transition-state theory on r²SCAN+rVV10 predicts that the reaction C2F3O2* + H2O → CF3COOH + OH* at a full inhibitor layer of CF3COOH (bound by CF3COOH → C2O2F3* + ½ H2; 6.3 per nm²) on pristine Ru(0001) (1.57 nm² supercell, gas pressure 10 Pa) (remark: this method missed its lab check on layers' densities and losses) has an Arrhenius activation energy of the reaction from the adsorbed state at 250 °C of 1.19 eV, a base-10 logarithm of the Arrhenius A factor for reaction from the adsorbed precursor state in s⁻¹ at 250 °C of 13.0, a log k (base 10, k in s⁻¹) for the surface reaction from the adsorbed state at 250 °C of 1.6, a log10 of the reverse rate constant in s⁻¹ at 250 °C of 11.6 and a log10 of the reactive uptake coefficient at 250 °C of -3.9.

transition-state theory on rev-vdW-DF2//r²SCAN+rVV10 gives the reaction MoO2(acac)2 → C10H13MoO6* + H* (by C-H scission; MoO2(acac)2 = bis(acetylacetonato)dioxomolybdenum) on bare Pt(111) (1.67 nm² cell, gas at 10 Pa) (remark: this method missed its lab check on sticking probabilities; its electronic state is in doubt) an Arrhenius activation energy of the reaction from the adsorbed state at 250 °C of 0.66 eV, a log k (base 10, k in s⁻¹) for the surface reaction from the adsorbed state at 250 °C of 9.0, a log10 of the reverse rate constant in s⁻¹ at 250 °C of 3.3 and a log10 of the reactive uptake coefficient at 250 °C of 0.0.

transition-state theory on rev-vdW-DF2//r²SCAN+rVV10 gives the reaction C5H14NSi* + H2 → SiMe3(NMe2) + H* at a full inhibitor layer of (dimethylamino)trimethylsilane (bound by SiMe3(NMe2) → SiC5H14N* + ½ H2; 2.0 per nm²) on pristine W(110) (1.48 nm² supercell, gas pressure 10 Pa) (remark: r2SCAN+rVV10 missed its lab check on layers' densities and losses; the saddle may be that of another motion) an Arrhenius activation energy of the reaction from the adsorbed state at 250 °C of 0.29 eV, a log k (base 10, k in s⁻¹) for the surface reaction from the adsorbed state at 250 °C of 7.3, a log10 of the reverse rate constant in s⁻¹ at 250 °C of 6.8 and a log10 of the reactive uptake coefficient at 250 °C of -4.7.

transition-state theory on r²SCAN+rVV10 gives the reaction O-H* + MoO2Cl2 → O-MoO2Cl* + HCl at a full inhibitor layer of bis(dimethylamino)dimethylsilane (bound by SiMe2(NMe2)2 + H* → SiC4H12N* + C2H7N; 1.7 per nm²) on amorphous HfO$_2$ with 6.7 OH/nm² (1.19 nm² supercell, gas pressure 10 Pa) (remark: not checked against measurements; a structure isn't fully relaxed; from a constrained structure, not a true saddle; one patch of a glass that a learned potential made; with estimated vibrations) an Arrhenius activation energy of the reaction from the adsorbed state at 400 °C of 0.82 eV, a base-10 logarithm of the Arrhenius A factor for reaction from the adsorbed precursor state in s⁻¹ at 400 °C of 13.2, a log k (base 10, k in s⁻¹) for the surface reaction from the adsorbed state at 400 °C of 7.1, a log10 of the reverse rate constant in s⁻¹ at 400 °C of 12.5 and a log10 of the reactive uptake coefficient at 400 °C of 0.0.

transition-state theory on rev-vdW-DF2//r²SCAN+rVV10 gives the reaction Ru(C5H5)Et(CO)2* + H2 → RuHEt(CO)2* + CpH on amorphous Si3N4 with 4.3 NH2 and 4.3 NH per nm², carrying the product of RuCpEt(CO)2 → RuC9H10O2* (with new covalent bonds) (1.16 nm² supercell, gas pressure 10 Pa) (remark: not checked against measurements; its edge-sharing tetrahedra may be unusually reactive; one patch of a glass that a learned potential made; the reference surface relaxed to a lower form; the slab has a lower form) an Arrhenius activation energy of the reaction from the adsorbed state at 250 °C of 1.70 eV, a log k (base 10, k in s⁻¹) for the surface reaction from the adsorbed state at 250 °C of -5.1, a log10 of the reverse rate constant in s⁻¹ at 250 °C of 9.7, an activation energy from the local Arrhenius slope for gaseous product desorption at 250 °C of 0.59 eV, a log10 of the first-order rate constant for desorption of the gaseous product in s⁻¹ at 250 °C of 11.8 and a log10 of the reactive uptake coefficient at 250 °C of -18.2.

transition-state theory on rev-vdW-DF2//r²SCAN+rVV10 gives the reaction O-H* + Ru(EtCp)2 → O-Ru(EtCp)* + EtCpH (Ru(EtCp)2 = bis(ethylcyclopentadienyl)ruthenium) at a full inhibitor layer of (dimethylamino)trimethylsilane (bound by SiMe3(NMe2) + H* → SiC3H9* + C2H7N; 2.7 per nm²), less one molecule per cell, on amorphous MoO$_3$, OH coverage 4.1 nm⁻² (native MoOx model) (1.46 nm² supercell, gas pressure 10 Pa) (remark: not checked against measurements; a lower path may exist; from a constrained structure, not a true saddle; one patch of a glass that a learned potential made; with estimated vibrations) an Arrhenius activation energy of the reaction from the adsorbed state at 250 °C of 2.41 eV, a log k (base 10, k in s⁻¹) for the surface reaction from the adsorbed state at 250 °C of -10.0, a log10 of the reverse rate constant in s⁻¹ at 250 °C of 0.5 and a log10 of the reactive uptake coefficient at 250 °C of -19.0.

transition-state theory on r²SCAN+rVV10 predicts that the reaction O-H* + Ru(EtCp)2 → O-Ru(EtCp)* + EtCpH (Ru(EtCp)2 = bis(ethylcyclopentadienyl)ruthenium) at a full inhibitor layer of (dimethylamino)dimethyl(3,3,3-trifluoropropyl)silane (bound by SiMe2(C2H4CF3)(NMe2) + H* → SiC5H10F3* + C2H7N; 2.1 per nm²) on amorphous SiO$_2$ with 4.1 OH/nm² (1.45 nm² supercell, gas pressure 10 Pa) (remark: not checked against measurements; an unconfirmed saddle; one patch of a glass that a learned potential made; the slab has a lower form; with estimated vibrations) has an Arrhenius activation energy of the reaction from the adsorbed state at 250 °C of 2.78 eV, a base-10 logarithm of the Arrhenius A factor for reaction from the adsorbed precursor state in s⁻¹ at 250 °C of 11.1, a log k (base 10, k in s⁻¹) for the surface reaction from the adsorbed state at 250 °C of -15.7, a log10 of the reverse rate constant in s⁻¹ at 250 °C of 6.4 and a log10 of the reactive uptake coefficient at 250 °C of -27.2.

transition-state theory on rev-vdW-DF2//r²SCAN+rVV10 gives the reaction [C2H5S2]* + Ru(tmm)(CO)3 → [C2H5S2]Ru(tmm)(CO)2* + CO (Ru(tmm)(CO)3 = tricarbonyl(trimethylenemethane)ruthenium) at a full inhibitor layer of 1,2-ethanedithiol (bound by ethanedithiol → C2H5S2* + ½ H2; 3.4 per nm²) on bare TiN(100) slab (1.78 nm² supercell, gas pressure 10 Pa) (remark: not checked against measurements; an unconfirmed saddle; its electronic state is in doubt; the reference layer relaxed to a lower form; with estimated vibrations) an Arrhenius activation energy of the reaction from the adsorbed state at 250 °C of 1.53 eV, a log k (base 10, k in s⁻¹) for the surface reaction from the adsorbed state at 250 °C of -3.4, a log10 of the reverse rate constant in s⁻¹ at 250 °C of 6.5 and a log10 of the reactive uptake coefficient at 250 °C of -18.4.

transition-state theory on HSE06-D3(BJ)//r²SCAN+rVV10 predicts that the reaction [C4H9S]* + Ru(tmm)(CO)3 → [C4H9S]Ru(tmm)(CO)2* + CO (Ru(tmm)(CO)3 = tricarbonyl(trimethylenemethane)ruthenium) at a full inhibitor layer of butanethiol (bound by BuSH + NH2* → C4H9S* + NH3; 3.4 per nm²) on Si(100)-2×1 fully covered by H–Si–Si–NH$_2$ dimers with the same orientation along the row (1.18 nm² supercell, gas pressure 10 Pa) (remark: not checked against measurements; a spectator ligand has slipped on or left its metal; an unconfirmed saddle; with estimated vibrations) has an Arrhenius activation energy of the reaction from the adsorbed state at 250 °C of 2.17 eV, a log k (base 10, k in s⁻¹) for the surface reaction from the adsorbed state at 250 °C of -7.2, a log10 of the reverse rate constant in s⁻¹ at 250 °C of 2.9 and a log10 of the reactive uptake coefficient at 250 °C of -21.2.

transition-state theory on rev-vdW-DF2//r²SCAN+rVV10 predicts that the reaction Co(CO)3(NO) → Co(CO)2(NO)* + CO* at a full inhibitor layer of aniline (bound by aniline → C6H6N* + ½ H2; 5.4 per nm²) on pristine Cu(111) (1.48 nm² supercell, gas pressure 10 Pa) (remark: not checked against measurements; a surface atom is drawn up, over an unknown barrier; an unconfirmed saddle; with estimated vibrations) has an Arrhenius activation energy of the reaction from the adsorbed state at 250 °C of 2.27 eV, a log k (base 10, k in s⁻¹) for the surface reaction from the adsorbed state at 250 °C of -9.3, a log10 of the reverse rate constant in s⁻¹ at 250 °C of 12.1 and a log10 of the forward rate per site in s⁻¹ at 250 °C, ignoring the reverse reaction of -20.5.

transition-state theory on r²SCAN+rVV10 gives the reaction MoF6 → MoF4* + F* + F* at a full inhibitor layer of butylphosphonic acid (bound by BuPO3H2 → PC4H10O3* + ½ H2; 5.9 per nm²) on pristine Mo(110) (1.54 nm² supercell, gas pressure 10 Pa) (remark: not checked against measurements; a higher saddle may lie on the way; an inhibitor lifts off the surface, over an unknown barrier; each molecule is taken to wait as the bound ion; from a constrained structure, not a true saddle; includes a rearrangement of the surface; the adsorbed precursor is ionized, so this holds only at about one per cell; the inhibitors move aside, over an unknown barrier; the top may be a constrained point on the way into the layer; with estimated vibrations) an Arrhenius activation energy of the reaction from the adsorbed state at 400 °C of 2.51 eV, a base-10 logarithm of the Arrhenius A factor for reaction from the adsorbed precursor state in s⁻¹ at 400 °C of 12.3, a log k (base 10, k in s⁻¹) for the surface reaction from the adsorbed state at 400 °C of -6.4 and a log10 of the forward rate per site in s⁻¹ at 400 °C, ignoring the reverse reaction of -7.4.

transition-state theory on r²SCAN+rVV10 predicts that the reaction O-H* + HfCpCl3 → O-HfCl3* + CpH (HfCpCl3 = trichloro(cyclopentadienyl)hafnium) on amorphous RuO$_2$ film on Ru(0001) bearing 3.8 OH/nm² (model of the native oxide on Ru) (1.57 nm² supercell, gas pressure 10 Pa) (remark: this method missed its lab check on sticking probabilities; a structure isn't fully relaxed; includes a change of the surface's moments; one patch of a glass that a learned potential made) has an Arrhenius activation energy of the reaction from the adsorbed state at 250 °C of 0.98 eV, a base-10 logarithm of the Arrhenius A factor for reaction from the adsorbed precursor state in s⁻¹ at 250 °C of 13.4 and a log k (base 10, k in s⁻¹) for the surface reaction from the adsorbed state at 250 °C of 4.0.

transition-state theory on rev-vdW-DF2//r²SCAN+rVV10 predicts that the reaction Ru(C5H5)* + H2 → RuH(C5H5)* + H* (with that H on an atom that held the fragment) on a-Ta$_2$O$_5$ (4.7 OH nm⁻²) holding the O-Ru(C$_5$H$_5$)* left by the reaction of bis(cyclopentadienyl)ruthenium with O-H*, which releases cyclopentadiene (1.27 nm² supercell, gas pressure 10 Pa) (remark: not checked against measurements; a bond of the adsorbed molecule is much longer than in the gas; one patch of a glass that a learned potential made; the adsorbed and transition states count from slightly different forms of the surface; the slab has a lower form) has an Arrhenius activation energy of the reaction from the adsorbed state at 250 °C of 1.12 eV, a log k (base 10, k in s⁻¹) for the surface reaction from the adsorbed state at 250 °C of 2.2 and a log10 of the forward rate per site in s⁻¹ at 250 °C, ignoring the reverse reaction of -5.3.

transition-state theory on HSE06-D3(BJ)//r²SCAN+rVV10 predicts that the reaction O-H* + Ru(EtCp)2 → O-Ru(EtCp)* + EtCpH (Ru(EtCp)2 = bis(ethylcyclopentadienyl)ruthenium) at a full inhibitor layer of 3-hexyne (bound by hexyne + H* → C6H11*; 2.7 per nm²), less one molecule per cell, on a-WO$_3$ surface (4.1 OH nm⁻²) representing the native oxide of tungsten (1.46 nm² supercell, gas pressure 10 Pa) (remark: not checked against measurements; from a constrained structure, not a true saddle; one patch of a glass that a learned potential made; with estimated vibrations) has an Arrhenius activation energy of the reaction from the adsorbed state at 250 °C of 2.12 eV, a log k (base 10, k in s⁻¹) for the surface reaction from the adsorbed state at 250 °C of -7.2 and a log10 of the reactive uptake coefficient at 250 °C of -18.3.

transition-state theory on rev-vdW-DF2//r²SCAN+rVV10 gives the reaction Ru(EtCp)2 → C14H17Ru* + H* (by C-H scission; Ru(EtCp)2 = bis(ethylcyclopentadienyl)ruthenium) at a full inhibitor layer of butanethiol (bound by BuSH → C4H9S* + ½ H2; 6.5 per nm²) on bare NiAl(110) slab (0.92 nm² supercell, gas pressure 10 Pa) (remark: not checked against measurements; a surface atom is drawn up, over an unknown barrier; an inhibitor lifts off the surface, over an unknown barrier; crowded by its periodic images; from a constrained structure, not a true saddle; includes a rearrangement of the surface; its electronic state is in doubt; with estimated vibrations) an Arrhenius activation energy of the reaction from the adsorbed state at 250 °C of 3.22 eV and a log k (base 10, k in s⁻¹) for the surface reaction from the adsorbed state at 250 °C of -17.0.

transition-state theory on rev-vdW-DF2//r²SCAN+rVV10 gives the reaction O-H* + MoO2Cl2 → O-MoO2Cl* + HCl at a full inhibitor layer of 3-hexyne (bound by hexyne + H* → C6H11*; 2.8 per nm²), less one molecule per cell, on model of the native oxide film on cobalt, wurtzite CoO(0001) with bridging OH at a surface density of 5.7 nm⁻² (1.40 nm² supercell, gas pressure 10 Pa) (remark: not checked against measurements; this method nearly closes the oxide's gap; with estimated vibrations) an Arrhenius activation energy of the reaction from the adsorbed state at 400 °C of 0.63 eV, a log k (base 10, k in s⁻¹) for the surface reaction from the adsorbed state at 400 °C of 7.7 and a log10 of the reactive uptake coefficient at 400 °C of 0.0.

transition-state theory on optB88-vdW//r²SCAN+rVV10 predicts that the reaction Mo(PhEt)2 → Mo(PhEt)* + PhEt* (Mo(PhEt)2 = bis(ethylbenzene)molybdenum) on pristine Co(0001) (1.47 nm² supercell, gas pressure 10 Pa) (remark: r2SCAN+rVV10 missed its lab check on sticking probabilities; from a constrained structure, not a true saddle; the adsorbed molecule has a nearly broken bond; with estimated vibrations) has an Arrhenius activation energy of the reaction from the adsorbed state at 250 °C of 0.07 eV and a log k (base 10, k in s⁻¹) for the surface reaction from the adsorbed state at 250 °C of 11.5.

transition-state theory on HSE06-D3(BJ)//r²SCAN+rVV10 predicts that the reaction O-H* + ZnEt2 → O-ZnEt* + C2H6 (ZnEt2 = diethylzinc) at a full inhibitor layer of aniline (bound by aniline + OH* → C6H6N* + H2O; 4.5 per nm²), less one molecule per cell, on amorphous Al$_2$O$_3$ with 7.2 OH/nm² (1.11 nm² supercell, gas pressure 10 Pa) (remark: not checked against measurements; crowded by its periodic images; one patch of a glass that a learned potential made; the slab has a lower form; with estimated vibrations) has an Arrhenius activation energy of the reaction from the adsorbed state at 250 °C of 0.81 eV and a log k (base 10, k in s⁻¹) for the surface reaction from the adsorbed state at 250 °C of 3.1.

transition-state theory on HSE06-D3(BJ)//r²SCAN+rVV10 predicts that the reaction O-H* + Ru(EtCp)2 → O-Ru(EtCp)* + EtCpH (Ru(EtCp)2 = bis(ethylcyclopentadienyl)ruthenium) on Si$_{0.5}$Ge$_{0.5}$(100) with Si–Ge dimers each carrying OH on the Si and H on the Ge, the OH alternating sides along the row (1.22 nm² supercell, gas pressure 10 Pa) (remark: r2SCAN+rVV10 missed its lab check on sticking probabilities; one random arrangement of the alloy) has an Arrhenius activation energy of the reaction from the adsorbed state at 250 °C of 2.20 eV, a log k (base 10, k in s⁻¹) for the surface reaction from the adsorbed state at 250 °C of -9.7, a log10 of the reverse rate constant in s⁻¹ at 250 °C of 7.2 and a log10 of the reactive uptake coefficient at 250 °C of -17.9.